Computed values

Pd6Sn2Si in P-62m, (10-10) surface, 6.0 Å film / HSE06 / work function Φ: 4.6 eV
CoPt2Ni4 in R3m, No. 160 / EAM (force field) / mean atomic volume: 12 Å³ per atom
ZrCuGa (11-20) in P-6m2, No. 187, d_slab = 10.4 Å / HISS / density of states N(E) averaged over approximately EF ± 0.2 eV: 0.365 states/eV per atom
FeAs4 in C2/m, No. 12, S substitutional on As (next to 3 As and 1 Fe), 1/24 substitution / SCAN+rVV10 (remark: doubtful: it includes the strain energy of another functional's geometry) / substitutional energy: 0.6 eV
PdCuAl2 in P4/mmm / r²SCAN+rVV10 / density of states N(E) averaged over approximately EF ± 0.4 eV: 0.194 states/eV per atom
Ba2CaTaO6 in C2/m, No. 12, neutral Ba self-interstitial, pure-element reservoirs, 30-atom supercell / TM (remark: doubtful: it includes the strain energy of another functional's geometry) / formation energy: 1.1 eV
ordered In0.5Al0.5S0.75Se0.25, two-dimensional (2D) nanosheet / LDA (remark: doubtful) / E_vac − E_VBM: 6.4 eV
MgAl2SeS3 in Cm / HSE06 / mean bond length at the Se site for 3-fold coordination: 2.450 Å / mean bond length at the S site for 3-fold coordination: 2.329 Å
Ni2Au3CuSn6 in P-31m, No. 162, Ag substitutional on Au (next to 2 Ni and 6 Sn), 1/9 substitution / BEEF-vdW / density of states N(E) averaged over approximately EF ± 0.4 eV: 0.453 states/eV per atom
epsilon-titanium monoxide, Ce substitutional on Ti (6-fold site), x_Ce = 16.7% / r2SCAN / a-axis lattice constant: 5.120 Å / c: 3.037 Å / average bond length at the dopant site (6 nearest neighbors): 2.336 Å / lattice volume change on a per-atom basis: 12.04 %
Cd6SSe2Te3 in Pmm2, No. 25, neutral Te-on-Se antisite, pure-element reservoirs, 24-atom supercell / MACE-MPA-0 (machine-learned potential) / formation energy: 0.3 eV
GaAlGe in F-43m, (110) surface, 11.0 Å film / mBEEF (remark: doubtful: it includes the strain energy of another functional's geometry) / specific surface energy: 0.7 J m-2
TiAuIn2 in P4/mmm, No. 123, Al substitutional on In, 1/16 substitution / HSE06 / substitutional energy: -0.4 eV
Hf2IrCo2, (100) film, about 10 Å thick (on the ordered crystal's own axes), with Fe for the outermost Co / PBEsol / density of states N(E) averaged over approximately EF ± 0.2 eV: 1.015 states/eV per atom / spin polarization near the Fermi level: -27.44 % / largest local spin magnetic moment μ_spin: 2.701 μ_B
CaLaAl2Si2 in C2/m, No. 12 / SevenNet-0 (machine-learned potential) / mean atomic volume: 23 Å³ per atom
TaNb3Ru in Cm, No. 8 / PBEsol / density of states N(E) averaged over approximately EF ± 0.4 eV: 0.669 states/eV per atom / ΔE_mix vs. R-3m Nb4Ru and R-3m Ta4Ru: 12.69 meV per atom